DFT results

Calculations on the initial uptake of tricarbonyl(1,3-cyclohexadiene)ruthenium after the inhibitor aniline (100 Pa; a full layer wherever it stays) on bare Ru(0001) vs. methylated amorphous SiO2 standing in for SiOCH, σ(Si-CH3) = 2.8 nm⁻², σ(OH) = 1.4 nm⁻² (precursor partial pressure 10 Pa) with transition-state theory on optB88-vdW//r2SCAN+rVV10 (no better than guessing on published processes) (remark: r2SCAN+rVV10 missed its lab check on sticking probabilities; first steps on ideal surfaces, not a film's selectivity; one patch of a glass that a learned potential made; the limits are for a further step that takes 1 s or no time; the slab may have a lower form; this approach missed its lab check on selectivity; uptake on Ru(0001) is rough; uptake on SiOCH is rough) yield a lower bound on the uptake rate on Ru(0001) relative to that on SiOCH at 150 °C, as log10 of 11.7, a lower bound on the uptake rate on Ru(0001) relative to that on SiOCH at 250 °C, as log10 of 10.7, a lower bound on the uptake rate on Ru(0001) relative to that on SiOCH at 350 °C, as log10 of 10.0, an upper bound of log_10(r_Ru(0001)/r_SiOCH), r = uptake rate, at 150 °C of 13.3, an upper bound of log_10(r_Ru(0001)/r_SiOCH), r = uptake rate, at 250 °C of 12.6 and an upper bound of log_10(r_Ru(0001)/r_SiOCH), r = uptake rate, at 350 °C of 11.4.